First-principles data

[optB88-vdW//rev-vdW-DF2] loss of SiH₂ from adsorbed cyclo[C(CH₂CH₃)(SiH₂)CHCHCHCH] to give EtCp(ads) and SiH₂(ads) on CsCl-type RuSi(110) with a terminating layer of Ru and Si (remark: the same calculation in rev-vdW-DF2 missed its lab check): barrier height from the adsorbed reactant to the transition state = 0.91 eV